First-principles data

PET-MAD-S 1.6+D3(BJ) (machine-learned potential) predicts that BaLa2Nb2O9 [I4/mmm] (-1% uniaxial strain along [100]) has a strain energy per atom of 1.038 meV/atom and an axial stress under uniaxial loading (tensile positive) of -2.409 GPa. rev-vdW-DF2 gives Sb2Ga2SSe5 [Cm] (+1.5% uniaxial strain along [001], other dimensions held) a strain energy per atom of 1.042 meV/atom and an axial stress under uniaxial loading (tensile positive) of 1.004 GPa. DFT-PBEsol predicts that In₄Ga₂P₅As [No. 156] (+4.5% strain applied along the [11̄00] axis) has a strain energy per atom of 13.45 meV/atom and an axial stress under uniaxial loading (tensile positive) of 4.038 GPa. DFT (r2SCAN) gives the aluminum bismuth sulfide AlBiS [No. 36] ((001)-plane biaxial strain: -3%, cell clamped out of plane) (remark: doubtful) a strain energy per atom of 16.66 meV/atom. hybrid DFT (HSE06) predicts that wakefieldite (yttrium vanadate) ((100)-plane biaxial strain: +2%, cell clamped out of plane) (remark: doubtful: two programs disagree under PBEsol) has a strain energy per atom of 10.91 meV/atom. SevenNet-l3i5 (machine-learned potential) predicts that Sc₂W₂BC₂ [No. 1] ((001) biaxial strain, ε = +1.6%) has a strain energy per atom of 6.695 meV/atom and a half-trace of the in-plane stress tensor (compression negative) of 4.839 GPa. DFT-PBEsol predicts that the lithium yttrium titanium oxide LiYTi₂O₆ [No. 146] (uniaxially strained by +1% along [112̄0], zero transverse strain) has a strain energy per atom of 0.701 meV/atom and an axial stress under uniaxial loading (tensile positive) of 2.542 GPa. SevenNet-l3i5 (machine-learned potential) predicts that α-bismuth sesquioxide (+1% strain applied along the [100] axis) has a strain energy per atom of 0.277 meV/atom and an axial stress under uniaxial loading (tensile positive) of 0.515 GPa. MACE-MPA-0 (machine-learned potential) gives the strontium indium oxide Sr₇In₃O₂ [No. 65] (-2% strain applied along the [100] axis) a strain energy per atom of 1.648 meV/atom and an axial stress under uniaxial loading (tensile positive) of -0.917 GPa. DFT-PBEsol predicts that Zn4SiGe3O12 [Cm] (+2% biaxial strain in the (010) plane) has a strain energy per atom of 2.560 meV/atom and a half-trace of the in-plane stress tensor (compression negative) of 1.661 GPa. PET-OMAD-S (machine-learned potential) predicts that the niobium selenide Nb₂Se₃ [No. 11] (shear strain of +4.5% between the [001] and [010] directions) has a strain energy per atom of 4.595 meV/atom and a τ_shear of 1.730 GPa. DFT (r2SCAN) gives Al₃B₄P₅As₂ [No. 44] ((010) biaxial strain, ε = +1.5%) a strain energy per atom of 6.201 meV/atom and a half-trace of the in-plane stress tensor (compression negative) of 4.197 GPa.